[GW (G0W0@PBEsol)] CsCl-type CoSi [Pm-3m, No. 221]: density of states within about 0.2 eV of the Fermi level = 0.858 states/eV per atom, spin polarisation near the Fermi level = -61.15 %
[HSE] CsAuBr2 [P4/nmm, No. 129]: formation energy = -1.01 eV per atom
[GGA-PBEsol] MnCu4In [F-43m, No. 216], moments aligned ↑↑↓↓ (remark: doubtful): energy relative to the parallel start = 58.44 meV per Mn atom
[r²SCAN] Sc4Zr2Al2SiC [I4/mmm, No. 139], uniaxial [100] strain of -1.2%: lattice constant c = 9.542 Å, density = 3.629 g/cm³, mean distance to the nearest neighbour = 2.456 Å, shortest distance from Sc to its first shell of neighbours = 2.204 Å, longest distance from Sc to its first shell of neighbours = 2.474 Å, mean transverse strain = 0.324 %
[optB88-vdW] Li2Ta2Se3S [P3m1] (remark: doubtful: it includes the strain energy of another functional's geometry): formation energy = -1.13 eV per atom
[r²SCAN] SnSiC2 [Pmm2]: density = 4.502 g/cm³, mean distance to the nearest neighbour = 1.840 Å, lattice constant a = 2.621 Å, lattice constant b = 3.115 Å, lattice constant c = 7.717 Å, mean distance from the Sn site to its 2 nearest neighbours = 2.339 Å
[GGA-PBEsol] TiFeSi2 [Fm-3m, No. 225], in the unit cell of MnFeSi2: bulk modulus = 339 GPa
[LDA] SnPbMg2Se2Te2 [P3m1], -1% biaxial strain in the (0001) plane: electron effective mass = 0.33 electron masses
[PET-OMat-S (machine-learned potential)] Mn5Zn [Cmmm], on the lattice of Mn5Al: bulk modulus = 108 GPa
[MACE-MPA-0 (machine-learned potential)] Li6PO5I [F-43m, No. 216], +1% isotropic strain within the (001) plane: volume = 12.2 Å³ per atom
[GGA-PBEsol] Fe3CoNi8 [Cmmm, No. 65], (001)-plane biaxial strain: +1.5%, cell clamped out of plane: density of states within about 0.4 eV of the Fermi level = 0.855 states/eV per atom, spin polarisation near the Fermi level = -59.23 %, largest spin moment on one atom = 2.834 μB, energy relative to the unstrained cell = 6.584 meV/atom, mean in-plane stress, positive in tension = 6.798 GPa
[LDA] 87R-SiC [R3m, No. 160], uniaxial [1-100] strain of +1.5%: calculated smallest direct gap = 3.078 eV; vs observed: unstrained SiC (3C, F-43m): smallest direct gap 6.0 eV (298 K)
[HSE] Mg2TiPN4 [Fmm2, No. 42] (remark: doubtful: it includes the strain energy of another functional's geometry): formation energy = -1.01 eV per atom
[r²SCAN] β-ZrSi [Cmcm], -3% uniaxial strain along [001], other dimensions held: density of states within about 0.2 eV of the Fermi level = 0.243 states/eV per atom, mean Fermi velocity = 5.463 10⁵ m/s, energy relative to the unstrained cell = 13.98 meV/atom, uniaxial stress, positive in tension = -8.838 GPa
[HSE] SnPbSi4CGe5 [R3, No. 146]: calculated band gap = 0.00 eV
[GGA-PBEsol] Ag2PbSiO4 [I-4, No. 82], P = 12 GPa: volume = 12.8 Å³ per atom